Simulation summary

| Compound | Space group | System | Method | Result |
|---|---|---|---|---|
| BaLa2Sc2O7 | P42/mnm | - | G0W0 from r2SCAN (with r2SCAN's spin-orbit coupling added) | calculated G0W0+SOC direct band gap 6.12 eV; calculated offset of the smallest direct gap above the band gap in G0W0 with SOC 0.00 eV |
| HfZr2Zn | Cmcm | - | Meep, on r2SCAN | wire-grid polarizer extinction ratio at 365 nm 25.6 dB; wire-grid transmittance T at λ = 365 nm 66 % |
| Ba2Bi (001) | I4/mmm | - | r2SCAN+rVV10 | E_vac − EF 1.74 eV |
| Sn2P2Se6 | P21/c | temperature: 600, bands: hse06, carriers: electrons, doping: 19 | strained cells' stresses (r2SCAN+rVV10) | longitudinal elastic constant supplied to AMSET 45 GPa |
| Li4(OH)3Cl | P21/m | - | HSE | calculated electronic band gap 6.58 eV |
| normal spinel MgIn2O4 | - | - | Boltzmann equation in r2SCAN | relative coherence contribution to the lattice thermal conductivity at 300 K (BTE, r2SCAN) 2.00 %; ratio of largest to smallest principal lattice thermal conductivity at 300 K from the phonon Boltzmann equation at the r²SCAN level 1.00; smallest eigenvalue of the κL tensor at 300 K (r2SCAN-BTE) 24.61 W m⁻¹ K⁻¹; average frequency-normalised phonon linewidth at 300 K (Boltzmann transport, r2SCAN) 1.20 %; average κL at 300 K (BTE, r2SCAN) 24.61 W m⁻¹ K⁻¹; r2SCAN orientationally averaged lattice thermal conductivity κ_lat for 20 nm grains at 300 K 4.5 W m⁻¹ K⁻¹ |
| mullite-type BiMn2O5 | - | gap: HSE06, wavelength: 270, period: 100, width: 30, height: 150 | Meep, on r2SCAN with the gap of HSE06 | wire-grid polarizer extinction ratio at 270 nm 22.0 dB; wire-grid transmittance T at λ = 270 nm 55 % |
| CaRe2Si2 | Imma | - | r²SCAN | volume per atom 17.9 Å³/atom |